Simulation summary

We ran GGA-PBEsol on monoclinic Ga6P4SbAs (Cm, monoclinic) (on the lattice of In6P4SbAs) and found that its mean distance to the nearest neighbour is 2.558 Å and its mean distance from the Ga site to its 4 nearest neighbours is 2.607 Å.
When rhombohedral HgZnSe2 (R-3m, rhombohedral) (on the lattice of PbZnSe2) is calculated with GGA-PBE, the mean distance to the nearest neighbour is 2.842 Å and the mean distance from the Hg site to its 6 nearest neighbours is 3.020 Å.
We ran GGA-PBE on tetragonal HfNi2Si2 (I4/mmm, tetragonal) (+2.4% biaxial strain in the (001) plane, other dimensions held) and found that its mean distance to the nearest neighbour is 2.426 Å, its shortest distance from Si to its first shell of neighbours is 2.293 Å and its longest distance from Si to its first shell of neighbours is 2.340 Å.
We ran r²SCAN on trigonal HfMoN2 (P-3m1, trigonal) (+2.25% uniaxial strain along [1-100], other dimensions held) and found that its mean distance to the nearest neighbour is 2.244 Å, its shortest distance from N to its first shell of neighbours is 2.242 Å and its longest distance from N to its first shell of neighbours is 2.255 Å.